Computed values

P2-type sodium cobalt oxide by AM05 → formation energy -1.39 eV/atom
Mg<sub>4</sub>CdTe<sub>5</sub> (P3m1) by r2SCAN → formation energy -0.96 eV/atom
HfN (P63/mmc), started as NiAs type by revTPSS → formation energy -1.48 eV/atom; vs measured: HfN (NaCl type, Fm-3m): formation enthalpy -369.4 kJ/mol, or -1.914 eV/atom
RhTi<sub>4</sub>Al<sub>5</sub> (P4/mmm) by r2SCAN+SOC → formation energy -0.58 eV/atom
MoGa<sub>12</sub> (Im-3) by r2SCAN (remark: doubtful) → formation energy -0.04 eV/atom
Cu2CdSnS2Se2 (Pc) by r2SCAN → formation energy -0.49 eV/atom
VMoBr6 (R-3) by r2SCAN → formation energy -1.02 eV/atom
Au<sub>3</sub>AsSe<sub>3</sub> (R3c) by r2SCAN → formation energy -0.09 eV/atom
Rh<sub>2</sub>Pt<sub>7</sub> (P-31m) by PBEsol → formation energy 0.00 eV/atom
Pb<sub>5</sub>Sn<sub>2</sub>Se<sub>7</sub> (Immm), 48% unlike-species pairs, Immm ordering by PBEsol → formation energy -0.51 eV/atom
MgCePt<sub>2</sub>P<sub>2</sub> (P-3m1) by PBEsol → formation energy -1.02 eV/atom
Lu<sub>3</sub>YO<sub>6</sub> (R-3) by r2SCAN-L (remark: doubtful: it includes the strain energy of another functional's geometry) → formation energy -3.72 eV/atom
Lu<sub>2</sub>Se<sub>3</sub> (lutetium sesquiselenide) (R-3) by SevenNet-l3i5 (machine-learned potential) → formation energy -1.83 eV/atom
ScV<sub>2</sub>B<sub>6</sub> (P6/mmm) by r2SCAN+rVV10 → formation energy -0.86 eV/atom
LiMn2Rh3 (P4/mmm) by PBEsol → formation energy -0.09 eV/atom
Si2SO3 (Cc), P1 order with 54% unlike pairs by SevenNet-l3i5 (machine-learned potential) → formation energy -2.19 eV/atom